formula  space group  theory  volume [A^3/atom]
Rh₂YAs  Pnma  r2SCAN+rVV10  17.1
TiTa2  P42/mnm  DFT-r2SCAN  17.7